| Formula | Symmetry | Theory | Remark | Result |
|---|---|---|---|---|
| Ba2LaAlS5 | #36 | r²SCAN+rVV10 | - | mean phonon frequency (Ba) 89 cm-1; mean phonon frequency (La) 115 cm-1; mean phonon frequency (Al) 304 cm-1; mean phonon frequency (S) 214 cm-1 |
| SrAg4F12 | Im-3m | r2SCAN | has imaginary modes | most imaginary phonon frequency -125 cm-1 |